When Ni on Hf's site in HfSiO4 (I41/amd) (charge 0, spin 1, about C1 symmetry, nucleus: Ni with 6 O at 2.02 to 2.21 Å, part of the defect and with the most spin) is calculated with r2SCAN on HSE06 geometries (remark: not checked against measurements), the ⁶¹Ni quadrupole coupling constant is 8.61 MHz.